{"compound": "O17Si9", "space_group": "#71", "method": "HSE06 hybrid DFT", "theoretical smallest direct band-gap energy E_g,dir [eV]": 6.89}
{"compound": "Ge2La4Na2Te3", "space_group": "#164", "method": "r2SCAN meta-GGA", "theoretical smallest direct band-gap energy E_g,dir [eV]": 0.37}
{"compound": "BeGdO4Sc", "space_group": "#62", "method": "r2SCAN meta-GGA", "theoretical smallest direct band-gap energy E_g,dir [eV]": 4.24}
{"compound": "ordered GaSb0.5P0.5", "space_group": "#33", "method": "HSE06 hybrid DFT", "theoretical smallest direct band-gap energy E_g,dir [eV]": 1.42, "theoretical band gap in the presence of spin-orbit coupling [eV]": 1.29}
{"compound": "CaN2Pb", "space_group": "#166", "method": "HSE06 hybrid DFT", "theoretical smallest direct band-gap energy E_g,dir [eV]": 1.37, "theoretical band gap in the presence of spin-orbit coupling [eV]": 0.99}
{"compound": "F7O11Rb6SbTe5", "space_group": "#2", "method": "HSE06 hybrid DFT", "theoretical smallest direct band-gap energy E_g,dir [eV]": 4.81, "theoretical band gap in the presence of spin-orbit coupling [eV]": 4.75}
{"compound": "Ba3Sn2Te6", "space_group": "#167", "method": "HSE06 hybrid DFT", "theoretical smallest direct band-gap energy E_g,dir [eV]": 1.77, "theoretical band gap in the presence of spin-orbit coupling [eV]": 1.43, "ρ_calc [g/cc]": 4.99, "ΔE vs. competing phases [meV per atom]": 62}
{"compound": "Cd2Fe(BF4)2F6", "space_group": "P-1", "method": "HSEsol", "theoretical smallest direct band-gap energy E_g,dir [eV]": 2.31, "theoretical band gap in the presence of spin-orbit coupling [eV]": 2.15, "ρ_calc [g/cc]": 3.65, "ΔE vs. competing phases [meV per atom]": 23}